DFT results

- SrY$_{2}$Al$_{9}$ (R$\bar{3}$m), neutral vacancy on the Sr sublattice, 48-atom cell, chemical potentials of the pure elements: r2SCAN+SOC defect formation enthalpy ΔH$_{f}$ 1.84 eV
- AgCu2GaS4 (Pmn21), neutral Ag-on-Ga antisite, 32-atom cell, from the pure elements: PET-MAD-S 1.6 (machine-learned potential) defect formation enthalpy ΔH$_{f}$ 2.58 eV
- Pb$_{5}$Sn$_{2}$Se$_{7}$ (Immm), neutral Sn on the Se site (site 4 of 4), 28-atom cell, chemical potentials of the pure elements: r2SCAN+rVV10 (remark: doubtful: it includes the strain energy of another functional's geometry) defect formation enthalpy ΔH$_{f}$ 2.83 eV
- LaMnGe (P4/nmm), neutral Mn on the La site, 24-atom cell, chemical potentials of the pure elements: PET-OMat-S (machine-learned potential) defect formation enthalpy ΔH$_{f}$ 1.95 eV
- In$_{5}$Sn$_{2}$Bi$_{4}$ (P2/m), neutral Bi on the Sn site, 33-atom cell, chemical potentials of the pure elements: PET-OMAD-S (machine-learned potential) defect formation enthalpy ΔH$_{f}$ 0.03 eV
- Ta5MoN6 (P31m), neutral Ta vacancy (6-fold site), 36-atom cell, from the pure elements: r2SCAN+SOC (remark: doubtful: it includes the strain energy of another functional's geometry) defect formation enthalpy ΔH$_{f}$ 1.91 eV
- LaIrSiP (P4/nmm), neutral vacancy on the P sublattice, 32-atom cell, chemical potentials of the pure elements: rSCAN (remark: doubtful: it includes the strain energy of another functional's geometry) defect formation enthalpy ΔH$_{f}$ 1.94 eV
- Ga7AlN6P2 (Pm), neutral Al-on-Ga antisite (site 5 of 5), 32-atom cell, from the pure elements: PET-OMat-S (machine-learned potential) defect formation enthalpy ΔH$_{f}$ -1.38 eV
- Nb2WCrC2 (P4mm), neutral C interstitial, 24-atom cell, from the pure elements: rVV10 (remark: doubtful: it includes the strain energy of another functional's geometry) defect formation enthalpy ΔH$_{f}$ 1.42 eV
- Ta$_{2}$SnSe$_{4}$ (Cm), neutral Ta on the Se site (3-fold site), 35-atom cell, chemical potentials of the pure elements: DFT-r2SCAN defect formation enthalpy ΔH$_{f}$ 3.53 eV
- Cr$_{2}$Ir$_{3}$B$_{5}$ (Imm2), neutral Ir on the Cr site, 50-atom cell, chemical potentials of the pure elements: DFT-HSE06 (remark: doubtful: it includes the strain energy of another functional's geometry) defect formation enthalpy ΔH$_{f}$ -0.85 eV
- Ge$_{3}$Si$_{2}$ (I$\bar{4}$m2), neutral vacancy on the Si sublattice (site 1 of 2), 30-atom host supercell, Ge-rich regime: SevenNet-0 (machine-learned potential) defect formation enthalpy ΔH$_{f}$ 1.29 eV